When zirconium aluminum oxynitride glass (Zr0.9Al0.1O1.3N0.433) is calculated with r²SCAN+rVV10 (remark: a learned potential made the glass; this method failed its lab check; its conductivities tend to be low), the AF thermal conductivity at 100 K is 0.492 W/m·K, the AF thermal conductivity at 150 K is 0.703 W/m·K, the AF thermal conductivity at 200 K is 0.853 W/m·K, the AF thermal conductivity at 250 K is 0.958 W/m·K, the AF thermal conductivity at 400 K is 1.12 W/m·K and the AF thermal conductivity at 500 K is 1.17 W/m·K.

When amorphous As20Sb20Se60 is calculated with r²SCAN+rVV10 (remark: a learned potential made the glass; this method failed its lab check; its conductivities tend to be low), the AF thermal conductivity at 100 K is 0.145 W/m·K, the AF thermal conductivity at 150 K is 0.154 W/m·K, the AF thermal conductivity at 200 K is 0.158 W/m·K, the AF thermal conductivity at 250 K is 0.159 W/m·K, the AF thermal conductivity at 400 K is 0.162 W/m·K and the AF thermal conductivity at 500 K is 0.162 W/m·K.